Simulation summary

compound  space group  case  functional  remark  net μ_spin per cell [μB]  largest single-site spin moment (m_max) [μB]
tetragonal ZnFe₂O₄ (zinc ferrite)  I4₁/amd  Co_Fe defect, 1 of 8 replaced  GGA-PBE  doubtful: the moment doesn't fit the electron count, so bands are partly filled on this k-mesh  4.588  3.786
rhombohedral TiVO₃  R3̄  Mn_V defect, 1 of 8 replaced  GGA-PBEsol  -  2  3.717
tetradymite-type Sb₂SeTe₂  R3̄m  Ti_Sb defect, x_Ti = 7.14%  DFT-LDA  doubtful: the moment doesn't fit the electron count, so bands are partly filled on this k-mesh  0.750  0.683
monoclinic Sc₂GeSiO₇  Cm  N_O defect (site 3 of 5), x_N = 4.76%  GGA-PBEsol  -  1  0.495